DFT (r2SCAN) gives ScMg5Pd4 [P4/mmm] an average volume per atom of 17.2 Å^3/atom.

r2SCAN+U gives K$_3$Mn$_2$O$_8$ [R$\bar{3}$m, #166] an average K Bader charge of 0.89 e, an average Mn Bader charge of 2.04 e and an average O Bader charge of -0.84 e.

DFT (r2SCAN) predicts that EuYbSi4N7 [P6_3mc, No. 186] has a DOS at the Fermi level of 0.65 per eV per atom.

DFT (r2SCAN) predicts that InY$_2$Zn$_6$ [P$\bar{3}$m1, #164] has a mean Bader atomic volume of yttrium of 17.0 Å^3, a mean Bader atomic volume of zinc of 18.2 Å^3 and a mean Bader atomic volume of indium of 24.3 Å^3.

DFT (r2SCAN) predicts that Al4GeS7 [Pmn21] has a V$_{zz}$ at the Ge nucleus of -6.47 ×10²¹ V/m², an asymmetry parameter η of the Ge EFG tensor of 0.30, a magnitude of C$_Q$(Ge) of 30.7 MHz and a highest pure quadrupole resonance frequency of germanium of 5.08 MHz.

DFT (r2SCAN) gives Cu2MnTi3S8 [R-3m] a magnetization M of 0.35 μ_B/atom.

r2SCAN+rVV10 gives BaCdP$_2$Yb [Cmc2$_1$, #36] a V$_{zz}$ at the Ba nucleus of -5.17 ×10²¹ V/m², an asymmetry parameter η of the Ba EFG tensor of 0.55, a magnitude of C$_Q$(Ba) of 29.5 MHz, a highest pure quadrupole resonance frequency of barium of 15.5 MHz, a V$_{zz}$ at the Cd nucleus of 7.15 ×10²¹ V/m² and an asymmetry parameter η of the Cd EFG tensor of 0.65.

DFT (r2SCAN) gives Ni$_8$RhS$_8$ [Fm$\bar{3}$m, #225] a V$_{zz}$ at the Ni nucleus of -4.42 ×10²¹ V/m², an asymmetry parameter η of the Ni EFG tensor of 0.00, a magnitude of C$_Q$(Ni) of 17.3 MHz, a highest pure quadrupole resonance frequency of nickel of 8.66 MHz and a V$_{zz}$ at the Rh nucleus of 0.00 ×10²¹ V/m².